Simulation summary

Calculations on Na3Li2AlSi2O8 (space group Cmce, orthorhombic) with r²SCAN yield a hole mass (along a) of 8.2 m_e, a hole mass (along c) of 14 m_e and a hole mass (along b) of 39 m_e. With r²SCAN, we obtain for alpha-NaFeO2-type SrHfN2 a hole mass (in the ab plane) of 0.42 m_e and a hole mass (along c) of 1.1 m_e. With r²SCAN, we obtain for SrAg2GeO4 (space group I222) a hole mass (along a) of 0.67 m_e, a hole mass (along b) of 0.88 m_e and a hole mass (along c) of 2.8 m_e. Calculations on NaLi2CoF6 (sodium lithium cobalt fluoride) (space group P1, triclinic) with r²SCAN+U yield a hole mass (at 22° from the normal to the bc plane) of 12 m_e and a hole mass (at 10° from [01−1]) of 32 m_e. With r²SCAN+rVV10, we obtain for SmHoCl3 (samarium holmium chloride) (space group C2/m, monoclinic) a hole mass (along b) of 1.4 m_e and a hole mass (along a) of 1.7 m_e. With r²SCAN+rVV10, we obtain for C14H14N2O4S (space group P-1, triclinic) a hole mass (at 5° from a) of 2.3 m_e, a hole mass (at 20° from c) of 9.8 m_e and a hole mass (at 16° from the normal to the ac plane) of 17 m_e. With r²SCAN, we obtain for Na7O2At3 (space group I4/mmm, tetragonal) a hole mass (in the ab plane) of 4.6 m_e and a hole mass (along c) of 16 m_e. Calculations on Li2Ca3Cl8 (space group Cmce) with r²SCAN+rVV10 yield a hole mass (along b) of 1.2 m_e, a hole mass (along c) of 7.6 m_e and a hole mass (along a) of 48 m_e. With r²SCAN+rVV10, we obtain for Fr2PtP2 (francium platinum phosphide) (space group Cmcm, orthorhombic) a hole mass (along c) of 0.32 m_e, a hole mass (along a) of 12 m_e and a hole mass (along b) of 37 m_e. With r²SCAN+rVV10, we obtain for CsGdSe2 (space group R-3m) a hole mass (in the ab plane) of 0.60 m_e and a hole mass (along c) of 4.1 m_e. Calculations on SrI2-type CaCl2 with r²SCAN yield a hole mass (along a) of 4.9 m_e, a hole mass (along c) of 5.2 m_e and a hole mass (along b) of 22 m_e. With r²SCAN, we obtain for Cs2ThU3O12 (cesium thorium uranium oxide) (space group R-3m, rhombohedral) a hole mass (in the ab plane) of 4.2 m_e and a hole mass (along c) of 5.5 m_e.